DFT results

An O vacancy defect in beta′-MoO₃ (4e site, x = 0.21, y = 0.05, z = 0.5, in the growth limit that most favours the defect) was studied in r²SCAN with HSE06 band edges (remark: further charges may be stable), where its formation energy in the +2 charge state with the Fermi level at the valence band maximum equals -3.96 eV.
the β-V₃S (110) surface (terminated by V over 2 V) was studied in DFT-r2SCAN, where its E_vac − EF equals 3.31 eV.
Within r²SCAN+rVV10 with HSE06 band edges, a F-on-Te substitution in zincblende CdTe (space group No. 216) is found to have a (1+/1-) defect level above the top of the valence band of 1.14 eV and a (1+/1-) defect level below the bottom of the conduction band of 0.43 eV.
The (201) surface of Pu2Pt2In (space group P4/mbm) (ending in Pt over Pu) was studied in DFT-r2SCAN, where its mean tensile surface stress (τ11 + τ22)/2 equals 0.7 N/m.
The (001) surface of Sr5W3O14 (space group Cc) (ending in Sr over Sr and O) was studied in DFT-r2SCAN, where its height of occupied surface states above the valence-band maximum (VBM) equals 0.37 eV, its unoccupied surface-state position below the conduction band edge equals 0.14 eV and its mean tensile surface stress (τ11 + τ22)/2 equals -1.9 N/m.
Within r²SCAN+rVV10, the BiAg₂BaP (100) surface (space group No. 129) (terminated by BiAg2BaP over BiAg2BaP) is found to have an E_vac − EF of 3.61 eV.
The (201) surface of La6Ti3O5Se9 (space group C2/m) (ending in O over La, half a plane of Se and La) was studied in DFT-r2SCAN, where its E_vac − EF equals 2.76 eV.
Within r²SCAN+rVV10 with HSE06 band edges, a Ca self-interstitial in Ca₃SrTe₄ (space group No. 65) (remark: further charges may be stable) is found to have a (2+/1+) defect level above the top of the valence band of 2.14 eV, a (2+/1+) defect level below the bottom of the conduction band of 0.17 eV, a (1+/0) defect level above the top of the valence band of 2.27 eV and a (1+/0) defect level below the bottom of the conduction band of 0.04 eV.